## monoclinic Zr4C3 (space group C2/m)
DFT-r2SCAN results
formation energy: -0.82 eV per atom

## hexagonal Mo2K3Cl9(10-10) slab (space group P63/m)
r2SCAN+U+rVV10 results
γ_surf: 0.16 J/m²

## tetragonal NbSe4 (space group P4/mcc), face: (1 0 0)
r2SCAN+rVV10 results
minimum surface energy among terminations of the (100) plane: 0.23 J/m²

## orthorhombic Sn3Sr7O2 (space group Cmmm)
DFT-r2SCAN results
total magnetic moment per atom: 0.00 Bohr magnetons per atom

## triclinic Ti7S12 (space group P-1)
DFT-r2SCAN results
calculated density: 3.39 g/cm^3
formation energy ΔEcp relative to the most competing phases: -1 meV per atom
cohesion energy: 5.17 eV per atom
N(EF): 0.44 per eV per atom

## Mg4As2S (space group I-42d), (100) surface
DFT-r2SCAN results
γ_surf: 0.45 J/m²

## beta-Mg2Si(111) slab
r2SCAN+rVV10 results
electron affinity at the semilocal level: 2.88 eV
ionization potential (semilocal DFT): 3.28 eV

## PdSi64 (space group P-43m), interstitial Cd
the study of a defect (r2SCAN, against HSE06's band edges) results
defect formation energy E_f (EF at midgap, most favorable chemical potentials): 3.31 eV
formation energy of the interstitial with the Fermi level at midgap, referenced to the pure element: 3.26 eV